Computed values

Within r²SCAN+rVV10, Ca4P2O (001) (space group No. 139) is found to have a specific surface energy of 0.81 J/m².
Li2SiO3 (space group Cmc21) was studied in DFT-HSE06, where its calculated smallest valence-to-conduction band separation at the same k-point equals 7.50 eV.